La₄MgY₃ (P4/mmm, no. 123) | DFT (r2SCAN) | magnetization: 0.054 T | spin polarization at the Fermi level: 22 %
C₁₀H₁₀Cl₄I₂N₂O₂U (C2/m, no. 12) | r2SCAN+rVV10 shifted to the HSE06 gap | direct absorption edge (α = 1 μm⁻¹): 3.98 eV | computed E_onset − Eg: 0.31 eV | direct absorption edge (α = 10 μm⁻¹): 4.54 eV | α_dir(589 nm): 0.00 per μm | theoretical maximum power conversion efficiency of a 0.5 μm thick solar cell from direct absorption: 0.1 %
AuHf₂Sb₃ (P4̄m2, no. 115) | DFT (r2SCAN) | E_f: -0.47 eV atom⁻¹
Nb₂NiO₁₀Te₂ (P1̄, no. 2) | r2SCAN+U | Néel temperature TN: 12 K | mean-field critical temperature: 18 K | Curie-Weiss temperature θCW: -14 K | spin-wave bandwidth: 5.0 meV | fastest spin-wave speed: 3.2 km/s | min. magnon speed: 1.2 km/s
MnO₈Pa₂Pb (Cmmm, no. 65) | DFT (r2SCAN) | E_f: -2.78 eV atom⁻¹
Mn₂P₂S₇ (C2, no. 5) | DFT (r2SCAN) | second-order elastic constant C44: 10.9 GPa | second-order elastic constant C55: 10.5 GPa | second-order elastic constant C66: 17.2 GPa | second-order elastic constant C15: -4.1 GPa | second-order elastic constant C25: 4.8 GPa | second-order elastic constant C35: 9.6 GPa
In₃Pt₂Sc₂Y (Amm2, no. 38) | DFT (r2SCAN) | DOS(EF) (with SOC): 0.51 per eV per atom
BaBi₂Cd (I4/mmm, no. 139) | r2SCAN+rVV10 | second-order elastic constant C11: 81.9 GPa | second-order elastic constant C12: 24.0 GPa | second-order elastic constant C13: 22.2 GPa | second-order elastic constant C33: 43.5 GPa | second-order elastic constant C44: 22.0 GPa | second-order elastic constant C66: 32.5 GPa
cobaltic sulfate (Co₂(SO₄)₃) (R3̄c, no. 167) | r2SCAN+U | me* (DOS): 9.5 mₑ | effective conduction band density of states (300 K): 7.4e+20 per cm³ | CB1–CB2 separation within the CBM spin channel: 0.00 eV | hole effective mass mh*: 2.4 mₑ | m*_DOS,h: 2.9 mₑ | effective density of states for holes at room temperature: 1.2e+20 per cm³
Ga₅La₄Sc (P4/mmm, no. 123) | DFT (r2SCAN) | shear modulus G: 31.0 GPa | tensile modulus: 79.3 GPa | Poisson coefficient: 0.28 | density: 6.29 g/cc | modulus of hydrostatic compression: 60.3 GPa | universal anisotropic index: 1.1
LiCrV2O7 (C2) | r2SCAN+U | Curie-Weiss temperature θCW: 7.7 K
Fe₃IrNi₂ (Cmmm, no. 65), 193Ir Mössbauer spectrum | DFT (r2SCAN) | iridium isomer shift referenced to metallic iridium: 0.90 mm/s
Ca4PtGa3 (Pmm2) | DFT (r2SCAN) | R at λ = 450 nm: 48 % | R at λ = 550 nm: 48 % | R at λ = 633 nm: 58 % | R at λ = 650 nm: 58 %
AgLaRhSn₂ (P4/nmm, no. 129) | DFT (r2SCAN) | 5d-projected local density of states at the Fermi level per eV per lanthanum atom: 0.63 | 4f-projected local density of states at the Fermi level per eV per lanthanum atom: 0.095 | 4d-projected local density of states at the Fermi level per eV per rhodium atom: 0.47 | 4d-projected local density of states at the Fermi level per eV per silver atom: 0.059 | 5s-projected local density of states at the Fermi level per eV per tin atom: 0.028 | 5p-projected local density of states at the Fermi level per eV per tin atom: 0.42
CuIn2AsS2 (I-4m2) | DFT (r2SCAN) | interband part of Im ε(ω) at a photon energy of 0.5 eV: 3.1 | interband part of Im ε(ω) at a photon energy of 0.75 eV: 2.7 | interband part of Im ε(ω) at a photon energy of 1 eV: 2.5 | interband part of Im ε(ω) at a photon energy of 1.25 eV: 3.2 | interband part of Im ε(ω) at a photon energy of 1.5 eV: 4.4 | interband part of Im ε(ω) at a photon energy of 2 eV: 2.9
CaPbZn (P6₃/mmc, no. 194) | hybrid DFT (HSE06) | computed band gap in the presence of spin-orbit coupling: 0.00 eV